With r2SCAN+rVV10, we obtain for CsBi [P21/c] a b-axis electron effective mass of 0.24 m₀, a conduction-band effective mass at 8° from the c axis of 0.93 m₀ and a m_n* at 8° to the bc-plane normal of 3.5 m₀.
With r2SCAN meta-GGA, we obtain for CsNb(PO₄)₂ [C2/m] a b-axis electron effective mass of 0.74 m₀, a m_e* along a of 2.3 m₀ and an electron effective mass perpendicular to the ab plane of 37 m₀.